Computed values

compound; space group; method; net magnetization [Bohr magnetons per atom]
SrCuSb; P63/mmc, no. 194; r2SCAN+rVV10; 0.00
Mg2TiN2; P-3m1, no. 164; r2SCAN+rVV10; 0.00
tritin tetraoxide; P42/mbc, no. 135; r2SCAN meta-GGA; 0.00
Ba5Co2N4; P4/ncc, no. 130; r2SCAN meta-GGA; 0.36
PtSiS3; C2/m; r2SCAN+rVV10; 0.00
SrThN2; R-3m, no. 166; r2SCANh; 0.00
Na2LiBe2F7; P-421m; r2SCAN meta-GGA; 0.00
Cu2MgTiS4; P-42m, no. 111; r2SCAN meta-GGA; 0.00